Simulation summary

## Ti2CN in I41/amd, Cl trapped at a vacancy of C, Cl next to 6 Ti and 5 N and 7 C, one N atom moved from its own site to a site of C
RPBE on rescaled r2SCAN geometries results
remark: not checked against measurements; the lowest interstitial has a host atom off its site, which may take a high barrier to reach; in the undisturbed crystal it would dissolve less, bind to vacancies much more strongly and perhaps move faster; the small cell strains the interstitial, raising its energy; the lone vacancy reconstructs, with one N atom moved from its own site to a site of C
interstitial Cl–vacancy binding energy without zero-point correction (positive = attractive): 5.25 eV
E_b(Cl–vacancy) for interstitial Cl (positive = bound, incl. r²SCAN ZPE): 5.25 eV